First-principles data

Calculations on Cmce Ta3I7(110) on Immm Sr2PdO3(001) with r2SCAN+rVV10 yield an interfacial work of separation of 0.23 J m-2, a shortest distance across the interface of 2.94 Å and a dipole-induced potential shift at the interface of 1.97 eV.
Calculations on NdOCl (001) contacted by Ti3AlC2 (0001) with r2SCAN+rVV10 with HSE06 band edges (remark: this method failed a lab check: a barrier's change between two metals on one substrate; 4f levels left out) yield a barrier height ΦBn of 1.38 eV and a barrier height ΦBp of 4.55 eV.